{"compound": "C₁₈H₁₈Eu₂N₂O₂₂", "space_group": "P1̄", "method": "r2SCAN+rVV10", "calculated band gap [eV]": 0.50}